DFT results

K2 O3 Pd1 in P6₃/mcm
functional: DFT-r2SCAN
potassium 3p occupation number per atom: 5.9
barycentre of the filled part of the K 3p band referenced to the valence band edge E_v: -12.88 eV
palladium 4d occupation number per atom: 7.9
barycentre of the filled part of the Pd 4d band referenced to the valence band edge E_v: -3.59 eV
oxygen 2p occupation number per atom: 5.0
barycentre of the filled part of the O 2p band referenced to the valence band edge E_v: -2.37 eV